Calculated properties

cubic calcium fluoride (CaF₂) in Fm-3m, lead-on-calcium substitution (Pb_Ca) | DD-RSH-CAM | distance between Pb and its nearest neighbor F in the +2 charge state: 2.14 angstrom | displacement of Pb from the lattice site in charge state +2: 0.01 angstrom | distance between Pb and its nearest neighbor F in the 0 charge state: 2.48 angstrom | displacement of Pb from the lattice site in charge state 0: 0.01 angstrom | distance between Pb and its nearest neighbor F in the -2 charge state: 2.51 angstrom | displacement of Pb from the lattice site in charge state -2: 0.34 angstrom